Q: What does ωB97M-V/SMD//B3LYP-D4 give for the wet-etch step in which HCl in water breaks the In-Sb bond of the InSb cluster model In(OH)$_2$(H$_2$O)-SbH$_2$ (reactants plus 3 explicit H2O, preformed etchant complex conc. 1 M, incoming group attaches to the metal first) (remark: this method missed its lab check; the metal has fewer neighbors than in many solids, so may react far more easily than its film; the metal may hold too few waters; ωB97M-V's barriers on metals are below measured ones)?
A: The gas-phase electronic part of the Gibbs energy barrier at 25 °C is 181.0 kJ/mol, the continuum solvation part of the Gibbs energy barrier at 25 °C is -41.4 kJ/mol, the zero-point part of the Gibbs energy barrier at 25 °C is -13.4 kJ/mol, the thermal enthalpy part of the Gibbs energy barrier at 25 °C is -3.4 kJ/mol and the entropic (-TΔS) part of the Gibbs energy barrier at 25 °C is 10.6 kJ/mol.

Task: estimate the ωB97M-V/SMD//B3LYP-D4 result for the reaction of Si(SiH$_3$)(OH)$_2$-SiH$_3$ (a silicon cluster model) with H$_3$O⁺ in water that hydrolyzes the Si–Si bond (extra explicit H2O: 3, etchant: 1 mol/L, pathway: direct, no adduct) (remark: this method missed its lab check; probably too high, as the hydronium must stay beside the bond).
Answer: gas-phase electronic part of the Gibbs energy barrier at 25 °C 223.4 kJ/mol, continuum solvation part of the Gibbs energy barrier at 25 °C -154.0 kJ/mol, zero-point part of the Gibbs energy barrier at 25 °C 8.4 kJ/mol, thermal enthalpy part of the Gibbs energy barrier at 25 °C -5.8 kJ/mol and entropic (-TΔS) part of the Gibbs energy barrier at 25 °C 63.9 kJ/mol

Task: estimate the ωB97M-V/SMD//B3LYP-D4 result for the aqueous cleavage of the B-N bond of B(OH)2-NHB(NH2)2 (a cluster model of boron nitride) by acid hydrolysis with H3O⁺ (3 further explicit waters, etchant at 1 mol/L, associative path) (remark: this method missed its lab check).
Answer: gas-phase electronic part of the Gibbs energy barrier at 25 °C 11.6 kJ/mol, continuum solvation part of the Gibbs energy barrier at 25 °C 35.7 kJ/mol, zero-point part of the Gibbs energy barrier at 25 °C -4.6 kJ/mol, thermal enthalpy part of the Gibbs energy barrier at 25 °C -1.4 kJ/mol and entropic (-TΔS) part of the Gibbs energy barrier at 25 °C 2.5 kJ/mol

Task: estimate the ωB97M-V/SMD//B3LYP-D4 result for H$_2$O$_2$ oxidation of the Si–H bond of the Si model cluster SiH(SiH$_3$)$_2$–H in water (3 more waters included explicitly, 1 mol dm⁻³ etchant, oxidation proceeds stepwise) (remark: this method missed its lab check).
Answer: gas-phase electronic part of the Gibbs energy barrier at 25 °C 77.5 kJ/mol, continuum solvation part of the Gibbs energy barrier at 25 °C 24.5 kJ/mol, zero-point part of the Gibbs energy barrier at 25 °C -4.1 kJ/mol, thermal enthalpy part of the Gibbs energy barrier at 25 °C 1.2 kJ/mol and entropic (-TΔS) part of the Gibbs energy barrier at 25 °C 46.6 kJ/mol